Crystal, Symmetry, System, Functional, Result
MgVSiO5, Cc, -, r²SCAN+U shifted to the HSE06 gap, refractive index at 589 nm nearly normal to the bc plane 1.88; index of refraction along b at a wavelength of 589 nm 1.90; principal index of refraction at λ = 589 nm with vibration direction 7° from c 2.10
Bi2V3(PO4)6, No. 1, -, r²SCAN+U, hole effective mass at 12 degrees from the direction perpendicular to the ab plane 27 mₑ; valence-band hole effective mass at an angle of 8° to the reciprocal axis a* 48 mₑ
K3Ce3HfS8, No. 166, -, r²SCAN+rVV10, net magnetization 0.07 μ_B/atom
Ru3S8, No. 148, 99Ru Mössbauer spectrum, r²SCAN, "δIS (Ru, rel. to Ru metal) -0.43 mm/s; electric quadrupole interaction parameter eQV_zz for ruthenium 0.30 mm/s; principal EFG component Vzz at the Ru site 3.92 ×10²¹ V/m²; (Vxx − Vyy)/Vzz at the Ru site 0.38"